Simulation summary

We ran r2SCAN on Sc<sub>2</sub>Pd<sub>6</sub>B (Fm-3m, no. 225) and found that its density is 9.070 g/cm3, its mean nearest-neighbour distance is 2.268 Å, its lattice parameter along the a axis is 8.150 Å and its mean radius of the first coordination shell around the palladium site is 2.092 Å. We ran r2SCAN on Zr<sub>2</sub>V<sub>2</sub>CN<sub>3</sub> (Cmmm, no. 65) and found that its density is 6.503 g/cm3, its mean nearest-neighbour distance is 2.125 Å, its lattice parameter along the a axis is 6.253 Å, its cell parameter along the b axis is 8.825 Å, its cell length c is 3.132 Å and its mean bond length between the Zr site and its 6 nearest neighbours is 2.211 Å. We ran PBEsol on Fr<sub>2</sub>Sb<sub>3</sub> (Fmmm, no. 69) and found that its density is 5.538 g/cm3, its mean nearest-neighbour distance is 3.278 Å, its lattice parameter along the a axis is 10.05 Å, its cell parameter along the b axis is 11.45 Å, its cell length c is 16.91 Å and its mean bond length between the Sb site and its 2 nearest neighbours is 2.779 Å. When HfPt<sub>7</sub> (Fm-3m, no. 225) is calculated with r2SCAN, the density is 20.39 g/cm3, the mean nearest-neighbour distance is 2.812 Å, the lattice parameter along the a axis is 7.953 Å and the mean bond length between the Hf site and its 12 nearest neighbours is 2.812 Å. We ran PBEsol on PtTi (P4/mmm, no. 123) and found that its density is 13.49 g/cm3, its mean nearest-neighbour distance is 2.757 Å, its lattice parameter along the a axis is 2.783 Å, its cell length c is 3.864 Å and its minimum Pt–neighbor distance d<sub>min</sub> is 2.757 Å. We ran r2SCAN on CuPd<sub>3</sub>Au<sub>2</sub>Sn<sub>8</sub> (Pm, no. 6) and found that its density is 9.402 g/cm3, its mean nearest-neighbour distance is 2.729 Å, its lattice parameter along the a axis is 7.606 Å, its cell parameter along the b axis is 4.350 Å, its cell length c is 9.552 Å and its conventional unit cell angle β is 105.2 degrees. We ran r2SCAN on Ge<sub>3</sub>Si<sub>6</sub>C (Imm2, no. 44) and found that its density is 3.544 g/cm3, its mean nearest-neighbour distance is 2.267 Å, its lattice parameter along the a axis is 3.723 Å, its cell parameter along the b axis is 3.769 Å, its cell length c is 26.61 Å and its mean bond length between the Ge site and its 4 nearest neighbours is 2.327 Å. We ran PBEsol on FeCr2S4 (Fd-3m) (+1% uniaxial strain along [001]) and found that its density is 4.176 g/cm3, its mean nearest-neighbour distance is 2.262 Å, its minimum distance from Cr to its nearest neighbors is 2.358 Å, its longest center-to-vertex distance in the Cr coordination polyhedron is 2.367 Å and its average transverse strain is -0.306 %. Experimentally, unstrained FeCr2S4 (daubréelite, Fd-3m) has a density of 3.81 g/cm³ (measured density, natural mineral). When SrCu<sub>2</sub>GeTe<sub>4</sub> (I-42m, no. 121) is calculated with PBEsol, the density is 5.909 g/cm3, the mean nearest-neighbour distance is 2.698 Å, the lattice parameter along the a axis is 7.123 Å, the cell length c is 8.837 Å and the mean bond length between the Te site and its 3 nearest neighbours is 2.627 Å. We ran PBEsol on potassium trifluoroargentate(II) (Pm-3m, no. 221) and found that its density is 4.249 g/cm3, its mean nearest-neighbour distance is 2.330 Å, its lattice parameter along the a axis is 4.304 Å and its mean bond length between the K site and its 12 nearest neighbours is 3.043 Å. When Mn4PtPd2Ni3 (P4mm) is calculated with PBEsol, the density is 10.33 g/cm3, the mean nearest-neighbour distance is 2.514 Å, the lattice parameter along the a axis is 2.851 Å, the cell length c is 15.90 Å and the mean bond length between the Mn site and its 12 nearest neighbours is 2.644 Å. When AgTlRuF<sub>6</sub> (F-43m, no. 216) is calculated with r2SCAN, the density is 6.376 g/cm3, the mean nearest-neighbour distance is 2.144 Å, the lattice parameter along the a axis is 8.190 Å and the mean bond length between the Ag site and its 12 nearest neighbours is 2.898 Å. When Cs<sub>2</sub>PdCdBr<sub>6</sub> (I4/mmm, no. 139) is calculated with HSE06, the density is 4.500 g/cm3, the mean nearest-neighbour distance is 2.762 Å, the lattice parameter along the a axis is 7.756 Å and the mean bond length between the Cd site and its 2 nearest neighbours is 2.512 Å. When Rh<sub>3</sub>Li<sub>2</sub> (R-3m, no. 166) is calculated with r2SCAN, the density is 7.529 g/cm3, the mean nearest-neighbour distance is 2.624 Å, the lattice parameter along the a axis is 2.697 Å, the cell length c is 33.89 Å and the mean bond length between the Li site and its 12 nearest neighbours is 2.788 Å. We ran HSE06 on Cs<sub>2</sub>YbBrCl<sub>3</sub> (Cmmm, no. 65) and found that its density is 4.034 g/cm3, its mean nearest-neighbour distance is 2.972 Å, its lattice parameter along the a axis is 7.602 Å, its cell parameter along the b axis is 17.80 Å and its cell length c is 7.604 Å. We ran PBEsol on BaScO6I (P312) and found that its density is 4.787 g/cm3, its mean nearest-neighbour distance is 2.007 Å, its lattice parameter along the a axis is 5.381 Å, its cell length c is 5.606 Å and its mean bond length between the Sc site and its 6 nearest neighbours is 2.108 Å.